Crystal; Space group; Case; Theory; Remark; Result
Bi5S8; F-43m; P dopant on a S site (P_S) (3-fold site), on 1 of 16 sublattice sites; HISS; doubtful: the cells may differ in a second way, such as a distortion that only some of them made, so their differences needn't come from the stated change; electronic density of states near the Fermi level (within about 0.4 eV) 0.153 states/eV per atom
Sc3GaO6; R-3; Pb dopant on a Sc site (Pb_Sc), on 1 of 12 sublattice sites; MACE-MPA-0 (machine-learned potential); -; energy of substitution 7.33 eV
YZrGe(100) slab; P4/nmm; film thickness 4.1 Å; HSE12s; -; calculated band gap 0.00 eV
InGa4Al3Se8; P3m1; -; HSE06+D3(BJ); -; "calculated widest band gap in the vicinity of the Fermi level 1.741 eV; calculated gap between the highest occupied and lowest unoccupied levels 1.741 eV"
CuZn8; I4/mmm; (110) surface, 11.4 Å film; rMS-RPBEl; -; workfunction 4.28 eV
CoInAgCu2; Cmcm; -; MACE-MPA-0 (machine-learned potential); doubtful: the cell and its end members may not have kept one structure; CoAg2Cu2–CoIn2Cu2 mixing energy (I4/mmm endmembers as reference) -41.83 meV/atom
La2AgCu; Pmn21; -; DFT (r2SCAN); -; calculated band gap 0.00 eV
Sb4SeTe5; -; neutral Te vacancy (V_Te) (site 2 of 3) in a sheet, 20 atoms/cell; HSE06@PBE; doubtful; E_vac − E_VBM 4.63 eV
Tl2HgSiTe4; I-42m; -; DFT (r2SCAN); -; calculated band gap 0.46 eV
H2I3; Fdd2; Te dopant on an I site (Te_I) (site 1 of 2), on 1 of 18 sublattice sites; rVV10; doubtful; energy of substitution -0.51 eV
aluminum monoxycarbide(110) slab; I-42d; film thickness 9.4 Å; HSEsol; -; E_vac − E_VBM 5.58 eV
KTl2Br3; C2/m; Te substituting for Br (site 2 of 2), 1 in 15; DFT (PBEsol); -; energy of substitution 2.50 eV
Mg4GaSn; -; film, in (101) orientation,, approximately 11 Å thick, {111} in cubic notation, with cadmium replacing the outermost magnesium; hybrid DFT (HSE06); doubtful; electronic density of states near the Fermi level (within about 0.2 eV) 0.377 states/eV per atom
Y4Ag; I4/mmm; -; SevenNet-l3i5 (machine-learned potential); -; "shear modulus (VRH average) 18.14 GPa; isotropic Young's modulus in the Voigt–Reuss–Hill (VRH) scheme 48.17 GPa; C11 70.50 GPa; C12 33.75 GPa; C13 37.50 GPa; C33 61.56 GPa"
tetragonal ZnV2O4; -; Cd dopant on a vanadium site (Cd_V), on 1 of 8 sublattice sites; hybrid DFT (HSE06); not the ground state; "electronic density of states near the Fermi level (within about 0.4 eV) 0.002 states/eV per atom; net spin magnetization integrated over the cell 13 μB; largest local spin magnetic moment μ_spin 1.672 μB"
Mg3La2Zn3; R3m; neutral La-on-Mg antisite (La_Mg) (next to 4 La, 4 Mg and 6 Zn), 32-atom supercell, referenced to the pure elements; TM; doubtful: it includes the strain energy of another functional's geometry; energy of formation 0.96 eV